6H-silicon carbide, (10-10) surface | r²SCAN+rVV10 | E_surf: 3.82 J/m^2 [expt.: SiC (hexagonal, P63mc): mean surface energy = 3 J/m²]